DFT results

Calculations on the Pd-Ag-Au compound Pd3Ag2Au6 (space group C2/m) with r²SCAN yield a volume of 16.7 Å³/atom.
With r2SCAN+rVV10, we obtain for LaSn2S4 (lanthanum tin sulfide) (space group Cmcm) a 3p-projected electron count per S site in the occupied bands of 4.6 and a mean energy of the filled sulfur 3p states measured from the Fermi level of -3.32 eV.
With r2SCAN shifted to the HSE06 gap, we obtain for BaPu(AsO4)2 (space group C2/m) an index of refraction for b-polarized light (589 nm) of 1.74, a refractive index at 589 nm in a direction 20° from the a axis of 1.76 and a principal index of refraction at λ = 589 nm with vibration direction 24° from c of 1.81.
With r²SCAN, we obtain for CaPdZnSi2 (calcium palladium zinc silicide) (space group I-4m2) a L* of 68, a CIELAB red-green coordinate a* of 0.00, a CIE 1976 b* coordinate of -5 and a chroma C* of 5.
Calculations on RbTlCoBr4 (space group P21/m) with r2SCAN+U+rVV10 yield a calculated minimum direct band gap of 3.12 eV and a calculated E_gap with SO coupling of 3.04 eV.
With HSE06, we obtain for Ba4IrI2Br (space group P2/m) a calculated bandgap of 0.00 eV.
With r²SCAN, we obtain for the Y-Ir-Ga compound Y3Ir3Ga (space group Cmcm) a V_zz(Ga) of 14.1 ×10²¹ V/m², a η_Q(Ga) of 0.37, a modulus of the gallium nuclear quadrupole coupling e²Qq/h of 58.3 MHz and a highest nuclear quadrupole resonance frequency of gallium of 29.8 MHz.
With r2SCAN+U, we obtain for Mg2FeMoO6 (magnesium iron molybdenum oxide) (space group P1) a maximum spin moment within an atomic sphere of 3.34 μB.
With r²SCAN, we obtain for roterbärite (BiCuPdSe3) a formation energy relative to the convex hull of 0.0 meV per atom, an energy of cohesion of 3.35 eV per atom, a D_calc of 7.38 g/cc and a formation energy E_f calculated with spin–orbit coupling (SOC) of -0.337 eV per atom.
Calculations on K2Y2US6 (potassium yttrium uranium sulfide) (space group C2/m) with r2SCAN+rVV10 yield a volume of 28.0 Å³/atom.
With r²SCAN, we obtain for the Mg-Cr-Ir-Ga compound MgCrIr4Ga2 (space group P4/mmm) a calculated E_gap with SO coupling of 0.00 eV.
Calculations on Co6BP (space group C2) with r²SCAN yield a bare plasma frequency ω_pl of 2.70 eV, a square root of the mean-square Fermi velocity of 2.19 ×10⁵ m/s, a bulk resistivity × electron mean free path of 21.0 ×10⁻¹⁶ Ω m², a minimum plasma frequency of 2.02 eV, a largest principal plasma frequency of 3.13 eV and a resistivity–mean free path product along the best axis of 17.3 ×10⁻¹⁶ Ω m².
As measured, CaGeO3 (I41/a) has a bulk modulus of 124 GPa (garnet). Calculations on CaGeO3 (calcium metagermanate) (space group I4_1/a) with r²SCAN yield a linear pressure coefficient of E_g of 45.4 meV/GPa, a calculated ∂E_g/∂(ln V) of -5.85 eV, a calculated dE_g^dir/d ln V of -5.94 eV and a bulk modulus of 129 GPa.
With r2SCAN+rVV10, we obtain for CrPSe3S (space group C2/m) a magnetic moment per atom of 0.00 μ_B/atom.
Calculations on Ag7BiF12 (silver bismuth fluoride) (space group R-3) with HSE06 yield a calculated energy gap for one spin direction of 3.75 eV.
With r²SCAN, we obtain for FrBi(SO4)2 (space group R-3) a volume of 17.6 Å³/atom.
With r²SCAN, we obtain for ScHf2Al9 (space group P4/mmm) a bare plasma frequency ω_pl of 6.04 eV, a square root of the mean-square Fermi velocity of 8.52 ×10⁵ m/s, a bulk resistivity × electron mean free path of 12.5 ×10⁻¹⁶ Ω m², a minimum plasma frequency of 5.96 eV, a largest principal plasma frequency of 6.08 eV and a resistivity–mean free path product along the best axis of 12.0 ×10⁻¹⁶ Ω m².
With r2SCAN+rVV10, we obtain for Y6IrTe5 (yttrium iridium telluride) (space group C2/m) a 5p-projected electron count per Te site in the occupied bands of 4.6 and a mean energy of the filled tellurium 5p states measured from the Fermi level of -3.88 eV.
With r²SCAN, we obtain for Hf2CN (space group P4/mmm) (remark: metallic, and in good metals electrons carry most of the heat) a κ_el at 300 K from the Wiedemann–Franz relation of 60 W m⁻¹ K⁻¹, a bulk/shear modulus ratio of 1.30, a longitudinal elastic wave velocity (v_l) of 6.39 km s⁻¹, a transverse acoustic velocity of 3.94 km s⁻¹, an average sound velocity of 4.35 km s⁻¹, a characteristic Debye temperature Θ of 565 K and a κ_L,min of 1.5 W m⁻¹ K⁻¹.
With r²SCAN, we obtain for Sr2Ag3InGe4 (strontium silver indium germanide) (space group P-4m2) a 450 nm reflectance of 48 %, a 550 nm reflectance of 47 %, a 633 nm reflectance of 45 % and a 650 nm reflectance of 46 %.
Calculations on Na3InV2O8 (sodium indium vanadium oxide) (space group C2/m) with HSE06 yield a calculated bandgap of 4.89 eV.
Calculations on the Mg-In compound Mg7In4 (space group P-6m2) with r²SCAN yield a Re(ε) at 633 nm of -27 and an imaginary part of the dielectric constant at a wavelength of 633 nm of 47.
With r²SCAN, we obtain for La2Pd2Ge (space group Immm) a Bader volume averaged over La sites of 22.2 Å³, a Bader volume averaged over Pd sites of 22.1 Å³ and a Bader volume averaged over Ge sites of 25.1 Å³.
With r2SCAN+rVV10, we obtain for RbAgBrCl (space group Cmcm) a formation energy relative to the convex hull of 23 meV per atom, an energy of cohesion of 3.03 eV per atom and a D_calc of 4.51 g/cc.
Calculations on C18H16O5S (space group P-1) with r2SCAN+rVV10 yield a V_zz(S) of -18.5 ×10²¹ V/m², a η_Q(S) of 0.20, a modulus of the sulfur nuclear quadrupole coupling e²Qq/h of 31.0 MHz and a highest nuclear quadrupole resonance frequency of sulfur of 15.6 MHz.
With r2SCAN+rVV10, we obtain for C8H8I2 (space group P2_1/c) a V_zz(I) of 99.2 ×10²¹ V/m², a η_Q(I) of 0.09, a modulus of the iodine nuclear quadrupole coupling e²Qq/h of 1650 MHz and a highest nuclear quadrupole resonance frequency of iodine of 494 MHz.
Calculations on the Hf-Ni-Pd-Sn compound HfNiPdSn (space group F-43m) with HSE06 yield a calculated bandgap of 0.00 eV.
Calculations on the Pd-Pt-Au compound Pd5PtAu2 (space group Pbam) with r²SCAN yield a Bader volume averaged over Pd sites of 14.8 Å³, a Bader volume averaged over Pt sites of 16.9 Å³ and a Bader volume averaged over Au sites of 16.8 Å³.
Calculations on La4NiSi3 (lanthanum nickel silicide) (space group Pmm2) with r²SCAN yield an average net Bader charge per La atom of 1.19 e, an average net Bader charge per Ni atom of -1.14 e and an average net Bader charge per Si atom of -1.21 e.
Calculations on Gd2Ru2Ir3B4 (gadolinium ruthenium iridium boride) (space group Fmmm) with r²SCAN yield a 5d-projected electron count per Gd site in the occupied bands of 2.0, a mean energy of the filled gadolinium 5d states measured from the Fermi level of -2.92 eV, a 4f-projected electron count per Gd site in the occupied bands of 7.1, a mean energy of the filled gadolinium 4f states measured from the Fermi level of -5.07 eV, a 4d-projected electron count per Ru site in the occupied bands of 7.2 and a mean energy of the filled ruthenium 4d states measured from the Fermi level of -2.52 eV.
Calculations on Fr2WOCl5 (space group I4mm) with r2SCAN+U+rVV10 yield a spacing between the uppermost valence band and the next one of like spin of 0.77 eV.
Calculations on Cu3GeO4 (space group Pmn21) with r²SCAN yield a bulk elastic modulus of 98 GPa.